At the DFT (r2SCAN) level, triclinic Bi4MgO8 (P-1, no. 2) shows a lowest optical phonon at the zone centre (negative if imaginary) of 48.46 cm⁻¹.

According to DFT-PBEsol, Pd3Cu2Ge (Cmmm) (-3% uniaxial strain along [010]) has a lowest optical phonon at the zone centre (negative if imaginary) of 95.05 cm⁻¹.